orthorhombic Ca₂MgS₃ (space group Immm, #71) / HSE06 / computed band gap: 3.7 eV
hexagonal TaAu₅ (101̄0) (space group P6̄2m, #189), 17.1 Å film / PBEsol / computed band gap: 0.0 eV
tetragonal Mg₄La₃ (101) (space group I4/mmm, #139), 10.3 Å film / MACE-MPA-0 (machine-learned potential) / surface energy: 0.7 J/m2
triclinic CsHg₂TlTeSe₃ (space group P1, #1) / vdW-DF2 (remark: doubtful: it includes the strain energy of another functional's geometry) / formation energy: -0.4 eV/atom
orthorhombic LaY₂RhPd₂Sn₃ (space group Amm2, #38) / AM05 / density of states within about 0.2 eV of the Fermi level: 0.528 states/eV per atom
monoclinic SiSTe (space group P2₁/c, #14), nanosheet, 2 layers / rev-vdW-DF2 / electron affinity: 3.8 eV
LaIrGeN (space group P4/nmm), (100) surface, 10.1 Å film / SevenNet-l3i5 (machine-learned potential) / surface energy: 1.0 J/m2
monoclinic TiWO₃ (100) (space group C2/m, #12), 15.6 Å film / PBEsol / surface energy: 1.3 J/m2